Calculations on a neutral missing iridium atom in L10 VIr [P4/mmm, No. 123] (32-atom simulation cell, +0.75% equibiaxial strain parallel to (001)) with PBEsol yield an average outward movement of the atoms coordinating the defect site of -0.009 Å and a largest host-atom relaxation distance of 0.162 Å.
With PBE, we obtain for a neutral Ga vacancy in Ti2GaAl [Pmmm] (32-atom cell) an average outward movement of the atoms coordinating the defect site of -0.004 Å and a largest host-atom relaxation distance of 0.041 Å.
Calculations on a neutral missing tungsten atom (site 3 of 3) in orthorhombic W3MoS8 [Pmm2, No. 25] (24-atom simulation cell) with PBE+D3(BJ) yield an average outward movement of the atoms coordinating the defect site of -0.014 Å and a largest host-atom relaxation distance of 0.048 Å.
Calculations on a neutral missing cadmium atom (site 5 of 6) in trigonal Cd6S3SeTe2 [P3m1, No. 156] (36-atom simulation cell) with PBE yield an average outward movement of the atoms coordinating the defect site of -0.031 Å and a largest host-atom relaxation distance of 0.319 Å.
Calculations on a neutral Cd vacancy (site 3 of 3) in Cd3HgZn2Se6 [P3m1] (36-atom cell) with PBE yield an average outward movement of the atoms coordinating the defect site of -0.198 Å and a largest host-atom relaxation distance of 0.230 Å.
Calculations on a neutral missing oxygen atom (site 1 of 6) in monoclinic TaNbO5 [P2/m, No. 10] (28-atom simulation cell) with PBEsol yield an average outward movement of the atoms coordinating the defect site of 0.074 Å and a largest host-atom relaxation distance of 0.404 Å.
Calculations on a neutral missing lanthanum atom in hexagonal LaCl3 (24-atom simulation cell) with r2SCAN yield an average outward movement of the atoms coordinating the defect site of 0.079 Å and a largest host-atom relaxation distance of 0.210 Å.
With PBEsol, we obtain for a neutral Si-on-Mo antisite in A15 Mo3Si [Pm-3n] (32-atom cell) an average outward movement of the atoms coordinating the defect site of -0.009 Å and a largest host-atom relaxation distance of 0.067 Å.
Calculations on a neutral missing cadmium atom in zincblende CdSe [F-43m, No. 216] (32-atom simulation cell) with PBE yield an average outward movement of the atoms coordinating the defect site of -0.178 Å and a largest host-atom relaxation distance of 0.178 Å.
With PBE, we obtain for neutral indium on the antimony site (next to 4 In) in tetragonal In4GaSb5 [I-4, No. 82] (30-atom simulation cell) an average outward movement of the atoms coordinating the defect site of -0.015 Å and a largest host-atom relaxation distance of 0.132 Å.
Calculations on a neutral In vacancy in Sc3InO6 [R3] (40-atom cell) with PBE yield an average outward movement of the atoms coordinating the defect site of 0.210 Å and a largest host-atom relaxation distance of 0.311 Å.
Calculations on a neutral missing yttrium atom (site 2 of 2) in bixbyite Y2O3 (40-atom simulation cell) with PBE yield an average outward movement of the atoms coordinating the defect site of 0.318 Å and a largest host-atom relaxation distance of 0.333 Å.
With PBEsol, we obtain for a neutral missing tantalum atom in hexagonal Ta2AsP [P-6m2, No. 187] (36-atom simulation cell) an average outward movement of the atoms coordinating the defect site of -0.018 Å and a largest host-atom relaxation distance of 0.060 Å.
With PBEsol, we obtain for a neutral As vacancy (site 4 of 4) in In4AlAs4Sb [Cm] (30-atom cell) an average outward movement of the atoms coordinating the defect site of -0.338 Å and a largest host-atom relaxation distance of 0.485 Å.
With PBE, we obtain for a neutral Sn-on-Ge antisite (site 2 of 2) in SnGe2SiO8 [Pmmm] (36-atom cell) an average outward movement of the atoms coordinating the defect site of 0.106 Å and a largest host-atom relaxation distance of 0.138 Å.
Calculations on a neutral missing zinc atom (site 1 of 3) in trigonal CdZn3S2Se2 [P3m1, No. 156] (32-atom simulation cell) with PBEsol yield an average outward movement of the atoms coordinating the defect site of -0.112 Å and a largest host-atom relaxation distance of 0.117 Å.
With PBEsol, we obtain for a neutral missing tellurium atom (next to 1 Cd and 3 Mn) in monoclinic CdMnTe2 [Cm, No. 8] (32-atom simulation cell) an average outward movement of the atoms coordinating the defect site of -0.403 Å and a largest host-atom relaxation distance of 1.281 Å.
Calculations on a neutral missing oxygen atom (site 1 of 4) in monoclinic CdZnW2O8 [P2, No. 3] (24-atom simulation cell) with PBEsol yield an average outward movement of the atoms coordinating the defect site of -0.219 Å and a largest host-atom relaxation distance of 0.856 Å.
With PBEsol, we obtain for a neutral missing oxygen atom (next to 3 Al and 1 Cu) in trigonal Cu2GaAlO4 [P-3m1, No. 164] (32-atom simulation cell) an average outward movement of the atoms coordinating the defect site of -0.100 Å and a largest host-atom relaxation distance of 0.384 Å.
Calculations on a neutral Mg vacancy (site 2 of 2) in Mg2CdZnO4 [P3m1] (32-atom cell) with PBEsol yield an average outward movement of the atoms coordinating the defect site of 0.249 Å and a largest host-atom relaxation distance of 0.260 Å.
Calculations on a neutral missing silicon atom (site 1 of 9) in rhombohedral GeSi9 [R3m, No. 160] (30-atom simulation cell) with LDA yield an average outward movement of the atoms coordinating the defect site of -0.349 Å and a largest host-atom relaxation distance of 0.626 Å.
Calculations on a neutral missing silicon atom (site 3 of 4) in orthorhombic HfTiSi4 [Amm2, No. 38] (30-atom simulation cell) with PBEsol yield an average outward movement of the atoms coordinating the defect site of -0.017 Å and a largest host-atom relaxation distance of 0.086 Å.
With PBEsol, we obtain for a neutral O vacancy in BaTaSbO6 [P312] (27-atom cell) an average outward movement of the atoms coordinating the defect site of 0.104 Å and a largest host-atom relaxation distance of 0.537 Å.
Calculations on a neutral missing molybdenum atom (site 2 of 2) in trigonal TiMo2PtS8 [P3m1, No. 156] (36-atom simulation cell) with PBE+D3(BJ) yield an average outward movement of the atoms coordinating the defect site of 0.085 Å and a largest host-atom relaxation distance of 0.565 Å.
With PBE+D3(BJ), we obtain for neutral sulfur on the selenium site in hexagonal NbWS2Se2 [P-6m2, No. 187] (24-atom simulation cell) an average outward movement of the atoms coordinating the defect site of -0.022 Å and a largest host-atom relaxation distance of 0.022 Å.
Calculations on a neutral missing cesium atom in hexagonal perovskite CsMgCl3 (30-atom simulation cell) with r2SCAN yield an average outward movement of the atoms coordinating the defect site of 0.029 Å and a largest host-atom relaxation distance of 0.047 Å.
Calculations on a neutral missing molybdenum atom (site 3 of 5) in trigonal TaWMo5P7 [P3m1, No. 156] (42-atom simulation cell) with PBE yield an average outward movement of the atoms coordinating the defect site of -0.070 Å and a largest host-atom relaxation distance of 0.074 Å.
Calculations on a neutral missing platinum atom in NiAs-type PtBi (32-atom simulation cell) with LDA yield an average outward movement of the atoms coordinating the defect site of -0.046 Å and a largest host-atom relaxation distance of 0.065 Å.
Calculations on a neutral Te-on-Zr antisite in ZrSnTe [P4/nmm] (24-atom cell) with LDA yield an average outward movement of the atoms coordinating the defect site of 0.099 Å and a largest host-atom relaxation distance of 0.156 Å.
With PBE+D3(BJ), we obtain for a neutral missing selenium atom (site 1 of 5) in trigonal Pt3TeSe5 [P3m1, No. 156] (36-atom simulation cell) an average outward movement of the atoms coordinating the defect site of 0.006 Å and a largest host-atom relaxation distance of 0.128 Å.
Calculations on a neutral N vacancy (next to 3 Nb and 3 Ta) in ZrTa2Nb3N6 [Cm] (36-atom cell) with PBEsol yield an average outward movement of the atoms coordinating the defect site of -0.008 Å and a largest host-atom relaxation distance of 0.041 Å.
With PBEsol, we obtain for a neutral Ta vacancy (6-fold site) in TaN [P-62m] (36-atom cell) an average outward movement of the atoms coordinating the defect site of 0.059 Å and a largest host-atom relaxation distance of 0.103 Å.